DFT results

With PET-MAD-S 1.6 (machine-learned potential), we obtain for tetragonal HfTeF2 in #123 (+1% biaxial strain in the (001) plane) an E_strain of 3.357 meV/atom and an average in-plane stress (tensile positive) of 2.188 GPa. With PET-OMat-S (machine-learned potential), we obtain for trigonal AlVC2 in #156 (-2% uniaxial strain along [0001]) an E_strain of 3.195 meV/atom and a uniaxial stress (tension positive) of -4.765 GPa. Calculations on monoclinic SnCO4 in #9 (+2% biaxial strain in the (001) plane) with PET-MAD-S 1.6+D3(BJ) (machine-learned potential) yield an E_strain of 3.330 meV/atom and an average in-plane stress (tensile positive) of 2.196 GPa. Calculations on a 2D sheet of germanium monoselenide (GeSe) (-1.5% biaxial strain in its plane) with PET-OMAD-S (machine-learned potential) yield an E_strain of 3.956 meV/atom and a mean in-plane stress (σ_xx + σ_yy)/2 (negative in compression) of -1.099 N/m. Calculations on Ga3O4 in Fd-3m (+0.8% uniaxial strain along [001]) with GFN1-xTB (tight binding) yield an E_strain of 0.263 meV/atom and a uniaxial stress (tension positive) of 0.925 GPa. With SevenNet-l3i5+D3(BJ) (machine-learned potential), we obtain for orthorhombic GaAlB2N4 in #38 (+1% uniaxial strain along [100]) an E_strain of 1.166 meV/atom and a uniaxial stress (tension positive) of 4.458 GPa. With DFT-PBEsol, we obtain for a 2D sheet of Pd5AlI2 (-1.5% uniaxial strain in its plane, at right angles to a shortest lattice vector) an E_strain of 1.190 meV/atom and a σ_2D (uniaxial, tensile positive) of -1.217 N/m. Calculations on BaAg2Ga in R-3m (+1% biaxial strain in the (0001) plane) with PET-MAD-S 1.6 (machine-learned potential) yield an E_strain of 2.186 meV/atom and an average in-plane stress (tensile positive) of 1.322 GPa. With MACE-MPA-0 (machine-learned potential), we obtain for a 2D sheet of germanium(II) sulfide (GeS) (-0.75% biaxial strain in its plane) an E_strain of 0.695 meV/atom and a mean in-plane stress (σ_xx + σ_yy)/2 (negative in compression) of -0.391 N/m. With DFT-PBEsol, we obtain for Mg2Zn5O7 in R3m (-0.5% biaxial strain in the (10-10) plane) an E_strain of 0.398 meV/atom and an average in-plane stress (tensile positive) of -0.936 GPa. Calculations on trigonal Cd2OS in #156 (+1.2% biaxial strain in the (0001) plane) with PET-OMat-S+D3(BJ) (machine-learned potential) yield an E_strain of 1.708 meV/atom and an average in-plane stress (tensile positive) of 1.067 GPa. Calculations on monoclinic SnGe3O8 in #12 (+0.5% biaxial strain in the (001) plane) with DFT-PBE yield an E_strain of 0.467 meV/atom and an average in-plane stress (tensile positive) of 1.620 GPa.